First-principles data

## α-quartz SiO2 (P3221), B on Si's site next to Sn on Si's site, charge 0, spin 1/2, about C1 symmetry, nucleus: O with 1 B at 1.50 Å and 1 Sn at 1.97 Å, with the most spin
r2SCAN on HSE06 geometries results
remark: in a test radical the isotropic part was over 25% off the all-electron value
isotropic part of the ¹⁷O hyperfine tensor: -77.3 MHz
anisotropic ¹⁷O hyperfine coupling constant b (A∥ = a + 2b): -81.8 MHz

## 4H-SiC(0001), with one OH on each top Si atom, intact adsorbed AlCl3, coverage 1.02 per nm²
r2SCAN on r2SCAN+rVV10 geometries results
remark: an idealized termination
change in the vacuum energy level from the adsorbate-free to the adsorbate-covered surface: 1.79 eV

## non-crystalline In–Ga–Zn oxide with [In]:[Ga]:[Zn] = 1:2:1, O atom (neighbours Zn at 1.93 Å (which has 4 O), Ga at 1.99 Å (5 O), In at 2.15 Å (5 O), In at 2.21 Å (4 O); 3.57 Å from the defect) at an O vacancy holding one H (charge 0; as H on metal; the missing O was bonded to 1 In and 2 Ga; nearest metals Ga at 1.9 Å, In at 2.6 Å, Ga at 2.7 Å, In at 3.0 Å and In at 3.6 Å)
DFT (r2SCAN) results
remark: a learned potential made the glass; this form is never the stable one in HSE06
integrated s spin density within the atom's PAW sphere: 0.006 electrons
p-orbital spin population in the atom's PAW sphere: 0.052 electrons

## a single Cl adatom on bare AlN(10-10)
transition-state theory on HSE06//r2SCAN+rVV10 with r2SCAN+rVV10's prefactor results
remark: the same calculation in r2SCAN+rVV10 missed its lab check on barriers
surface-diffusion hop rate per path, second-lowest-barrier direction, 25 °C: 1.2e-17 s⁻¹
surface-diffusion hop rate per path, second-lowest-barrier direction, 100 °C: 1.1e-11 s⁻¹
surface-diffusion hop rate per path, second-lowest-barrier direction, 250 °C: 6.7e-05 s⁻¹
surface-diffusion hop rate per path, second-lowest-barrier direction, 400 °C: 0.39 s⁻¹